Task: estimate the HLE17 result for the (0001) Zn4Al3 surface in P6_3/m (11.5 Å slab).
Answer: vacuum work function 4.5 eV

Q: What does PBEsol give for the (001) K2NiCl4 surface in I4/mmm (15.0 Å slab) (remark: doubtful)?
A: The surface energy σ is 0.1 J/m².

Q: What does SevenNet-0 (machine-learned potential) give for Ti2Pt2S5O3 in Cm?
A: The ΔH_f is -1.0 eV/atom.

Q: What does rVV10 give for a sheet of BSe in P-3m1 (3 layers)?
A: The hole effective mass (harmonic mean over directions) is 4.738 m_0.